{"formula": "gas-phase reaction AlMeCl2(NMe3) → AlMeCl2 + NMe3", "xc": "ωB97M-V//PBE0-D3(BJ)", "remark": "this method missed its lab check", "ΔrG (700 K, 1 bar) [kJ/mol]": 30}
{"formula": "gas-phase reaction SiF3(NEt2) → SiHF3 + EtN=CHMe", "xc": "ωB97M-V//PBE0-D3(BJ)", "remark": "not checked against measurements", "ΔrG (700 K, 1 bar) [kJ/mol]": 23}